With HSE06@PBE, we obtain for a (110) film of Cs2PtBr6 (about 8 Å thick (on the ordered crystal's own axes), with Cl for the outermost Br) a calculated Eg (direct) of 2.857 eV.